DFT results

When In4TeSeS2 (Cm, No. 8) is calculated with r2SCAN+D3(BJ), the theoretical smallest direct gap is 1.007 eV. We ran r2SCAN+SOC on arsenic on the germanium site (5-fold site) in LaIrGe3 (lanthanum iridium germanide) (I4mm, No. 107) (1 in 15) (remark: doubtful: it includes the strain energy of another functional's geometry) and found that its substitution energy is -0.27 eV.